First-principles data

[r²SCAN+rVV10] S2SeSnTaTe [No. 8]: crystallographic density D_x = 6.012 g/cc, average nearest-neighbor distance ⟨d_NN⟩ = 2.554 angstrom, length of lattice vector a = 12.71 angstrom, lattice parameter b = 7.366 angstrom, c-axis length = 9.113 angstrom, lattice parameter β (conventional cell) = 132.4 deg
[WC] calcium chromium sulfide CaCr2S4 [No. 10], ↑↑ spin arrangement: magnetic moment = 0.86 Bohr magnetons per atom
[LDA] vanadium molybdenum germanide V2MoGe2 [No. 127], +1% isotropic strain within the (110) plane: density of states within about 0.2 eV of the Fermi energy = 0.932 states/eV per atom
[r²SCANh] silver yttrium indium iodide AgYIn2I6 [No. 146]: calculated bandgap energy = 2.62 eV
[LDA] ClNO [No. 62]: calculated bandgap energy = 1.51 eV
[PBEsol] La2N2Se2Zr [No. 139]: calculated bandgap energy = 0.44 eV
[PBEsol] CeNi [Cmcm], +1% uniaxial strain along [010]: average volume per atom = 19.1 Å³ per atom
[PBEsol] GeO2S2Sr2 [No. 12] (remark: doubtful): harmonic mean of the directional hole effective masses = 1.106 m₀
[r2SCAN] magnesium lead zinc sulfide Mg3PbZn2S6 [No. 1]: calculated lowest direct bandgap = 2.724 eV
[PET-OMat-S (machine-learned potential)] Ag2CdGeSTe3 [No. 8], Cm ordered phase, 50% dissimilar pairs: G_Hill = 13.11 GPa, polycrystalline Young's modulus (Hill) = 35.39 GPa, highest Gamma-point phonon wavenumber of the calculated cell = 332.8 cm-1, relative energy vs. the P1 ordering with 67% heteroatomic pairs = 3.318 meV/atom, Poisson's ratio from the Hill-averaged bulk and shear moduli = 0.350, longitudinal sound velocity v_l (polycrystalline) = 3.203 km/s
[PBEsol] hafnium titanium nickel antimonide Hf2Ti4NiSb [No. 6], +1.6% isotropic strain within the (100) plane: density of states within about 0.2 eV of the Fermi energy = 1.013 states/eV per atom, E_strain = 6.596 meV/atom, ⟨σ_∥⟩ (tension positive) = 3.728 GPa
[PET-OMat-S (machine-learned potential)] LiNbO3-type ZnGeO3 [R3c], -0.8% biaxial strain in the (11-20) plane: E_strain = 1.251 meV/atom, ⟨σ_∥⟩ (tension positive) = -2.615 GPa
[PET-OMAD-S (machine-learned potential)] Cu7Tl intermetallic [No. 225]: G_Hill = 46.31 GPa, polycrystalline Young's modulus (Hill) = 125.3 GPa, second-order elastic constant C11 = 172.9 GPa, second-order elastic constant C12 = 127.3 GPa, second-order elastic constant C44 = 74.11 GPa, Poisson's ratio from the Hill-averaged bulk and shear moduli = 0.353
[HSE06+D3] HgIInTe [No. 156]: length of lattice vector a = 4.337 angstrom, c-axis length = 9.175 angstrom, crystallographic density D_x = 6.331 g/cc, average nearest-neighbor distance ⟨d_NN⟩ = 2.797 angstrom, minimum first-shell distance around In = 2.670 angstrom, maximum first-shell bond length around indium = 2.837 angstrom
[PBEsol] FeIr2Al4 intermetallic [No. 131]: average volume per atom = 14.2 Å³ per atom
[PBEsol] FeMn5 intermetallic [No. 123] (remark: doubtful; without LO-TO splitting): ω_max(Γ) = 293 cm-1
[TASK] Kr [P63/mmc], +1% uniaxial strain along [1-100]: electron effective mass = 0.54 m₀; vs experiment: unstrained Kr (solid, Fm-3m): electron mass = 0.5 m_e (from Wannier series of methyl iodide impurity, impurity absorption spectra)
[r2SCAN] AlCu2Ga4InLa2 [No. 25]: density of states within about 0.2 eV of the Fermi energy = 0.268 states/eV per atom
[r2SCAN] PtS6Se2Zr3 [No. 166]: ΔE_f = -1.32 eV atom⁻¹
[BEEF-vdW] Fe3PtPdNi7 intermetallic [No. 47]: calculated bandgap energy = 0.00 eV
[r²SCAN50] Al2SSeTe [No. 1], P1 ordered phase, 62% dissimilar pairs: calculated bandgap energy = 4.83 eV
[PBEsol] cubic KCdF3 [Pm-3m], on the lattice of RbCdF3 (remark: doubtful): harmonic mean of the directional hole effective masses = 1.018 m₀
[rVV10] strontium lead bromide SrPb2Br6 [No. 166]: lowest optical phonon frequency at Γ (imaginary shown as negative) = 17.84 cm-1
[LDA] niobium tantalum germanide NbTaGe [No. 129]: density of states within about 0.2 eV of the Fermi energy = 0.534 states/eV per atom